Computed values

## rock-salt TaC (space group Fm-3m), at 600 K
r²SCAN results
remark: metallic, and in good metals electrons carry most of the heat; by r2SCAN, their part is 38 W/(m K) at 300 K; the lattice part leaves out scattering by electrons, so may be too high
lattice thermal conductivity: 42 W/(m K)
isotopically pure lattice thermal conductivity: 43 W/(m K)
lattice thermal conductivity in 100 nm grains: 23 W/(m K)
lattice thermal diffusivity: 12 mm²/s
isochoric heat capacity: 3.42 MJ/(m³ K)
heat capacity weighted anharmonic linewidth percent of frequency: 0.97